Simulation summary

Calculations on P63mc 4H-SiC with 6.25% Te occupancy of the C sublattice (3.0×10²¹ cm⁻³) (periodic array of neutral dopants, site beside 4 Si (hexagonal), at the undoped r2SCAN lattice, site symmetry 3m, no spin-orbit coupling) with LAK on r2SCAN geometries (remark: not checked against measurements; another form is close in energy, and other methods may prefer it; the valence band edge is ill-defined) yield a calculated mean energy of the second-lowest impurity band in the gap (above the valence band edge) of 1.26 eV, a calculated bottom of the second-lowest impurity band in the gap (above the valence band edge) of 0.91 eV, a calculated top of the second-lowest impurity band in the gap (above the valence band edge) of 1.72 eV, a filling of the second-lowest impurity band in the gap of 100 %, a share on Te of the second-lowest impurity band in the gap of 20 % and a share on Te's neighbors of the second-lowest impurity band in the gap of 29 %.

With r²SCAN, we obtain for SiC (polytype 3C, space group F-43m, dopant In, C-site dopant occupancy 6.25%, concentration 3.0×10²¹ cm⁻³) (periodic array of neutral dopants, at the undoped r2SCAN lattice, no spin-orbit coupling) (remark: not checked against measurements; the valence band edge is ill-defined) a calculated mean energy of the second-lowest impurity band in the gap (above the valence band edge) of 1.48 eV, a calculated bottom of the second-lowest impurity band in the gap (above the valence band edge) of 1.05 eV, a calculated top of the second-lowest impurity band in the gap (above the valence band edge) of 1.90 eV, a filling of the second-lowest impurity band in the gap of 78 %, a share on In of the second-lowest impurity band in the gap of 31 % and a share on In's neighbors of the second-lowest impurity band in the gap of 24 %.

Calculations on N-substituted 2H-MoSe2 (P63/mmc, 6.25% of the Se sublattice, 2.0×10²¹ dopants/cm³) (bulk layered crystal, periodic array of neutral dopants, at the undoped r2SCAN+rVV10 lattice, no spin-orbit coupling) with TASK on r2SCAN+rVV10 geometries (remark: not checked against measurements; its carriers are neither clearly free nor bound; the valence band edge is ill-defined) yield a calculated mean energy of the second-lowest impurity band in the gap (above the valence band edge) of 1.20 eV, a calculated bottom of the second-lowest impurity band in the gap (above the valence band edge) of 0.79 eV, a calculated top of the second-lowest impurity band in the gap (above the valence band edge) of 1.39 eV, a filling of the second-lowest impurity band in the gap of 0.0 %, a share on N of the second-lowest impurity band in the gap of 0.0 % and a share on N's neighbors of the second-lowest impurity band in the gap of 73 %.

Calculations on InGaZnO4 (R3m) with Se on 6.25% of the O sites (3.1×10²¹ cm⁻³) (crystal with Ga and Zn in separate layers, periodic array of neutral dopants, site beside 1 Ga and 3 Zn, at the undoped r2SCAN lattice, site symmetry 3m, no spin-orbit coupling) with HSE06 on r2SCAN geometries (remark: not checked against measurements; another form is close in energy, and other methods may prefer it; the valence band edge is ill-defined) yield a calculated mean energy of the second-lowest impurity band in the gap (above the valence band edge) of 0.52 eV, a calculated bottom of the second-lowest impurity band in the gap (above the valence band edge) of 0.43 eV, a calculated top of the second-lowest impurity band in the gap (above the valence band edge) of 0.99 eV, a filling of the second-lowest impurity band in the gap of 100 %, a share on Se of the second-lowest impurity band in the gap of 34 % and a share on Se's neighbors of the second-lowest impurity band in the gap of 17 %.